r2SCAN+rVV10 shifted to the HSE06 gap run on RbPbSbBr₆ (space group P312) finished: refractive index at 589 nm (across c) = 2.18, refractive index at 589 nm (along c) = 2.15
r2SCAN+rVV10 run on Y₆NiTe₂ (space group P6̄2m) finished: states at the Fermi level = 0.69 per eV per atom
r2SCAN run on La₂Sc₃Si₄ (space group Pnma) finished: energy of formation = -0.84 eV per atom
r2SCAN+rVV10 run on RbRhIrSb₂ (space group I4̄m2) finished: electrons per atom (filled shells, Sb 5s) = 1.7, band centre from the Fermi level (filled shells, Sb 5s) = -10.07 eV, electrons per atom (filled shells, Sb 5p) = 3.5, band centre from the Fermi level (filled shells, Sb 5p) = -3.77 eV